{"compound": "MnFe2PtNi2", "space_group": "Pmmm, orthorhombic", "method": "GGA-PBEsol", "net magnetization [μB/atom]": 1.68}
{"compound": "TiVS2", "space_group": "P-3m1", "method": "MACE-MPA-0 (machine-learned potential)", "total-energy difference E − E(ordered P-31m) [meV atom⁻¹]": 10.73}
{"compound": "TiIn2AlO6", "space_group": "R3", "system": "-1% biaxial strain in the (0001) plane", "method": "PBEsol+DMFT", "calculated band gap [eV]": 0.00}
{"compound": "SrLi2Cu", "space_group": "Cmcm, orthorhombic", "method": "r²SCAN", "density [g/cc]": 2.807, "average distance from each atom to its closest neighbor [Å]": 2.829, "cell parameter a [Å]": 4.284, "b [Å]": 11.13, "c-axis length [Å]": 8.196, "average of the 6 shortest interatomic distances from the Cu site [Å]": 2.728}